DFT results

Task: estimate the r²SCAN+U result for orthorhombic LiMnVO4 (space group Cmcm) (temperature: 300 K).
Answer: upper cut-off frequency enclosing 50% of the integrated spectral thermal conductivity κ(ω) for 100 nm grains 97 cm-1 and upper cut-off frequency enclosing 90% of the integrated spectral thermal conductivity κ(ω) for 100 nm grains 200 cm-1

Q: What does HSE06+SOC give for holes in HgCd3S4 (space group Pmn21)?
A: The (PF/τ)_max (300 K, abs(S) ≥ 100 μV/K) is 10 ×10¹⁰ W/(m K² s).